MoCl5 adsorbed on a full inhibitor layer of 1,2,4-triazole (bound by triazole → C2H3N3*; 2.7 per nm²) on clean W(110) (1.48 nm² cell) was studied in r²SCAN+rVV10 (remark: the inhibitors move aside, over an unknown barrier), where its closest Cl···W contact, Cl of the molecule to W of the surface equals 2.49 Å, its closest Mo···W contact, Mo of the molecule to W of the surface equals 2.75 Å, its height of the precursor Mo atom above the topmost heavy atom of the undisturbed layer equals 0.2 Å and its net molecular charge in the adsorbed state (Bader partitioning) equals -1.65 e.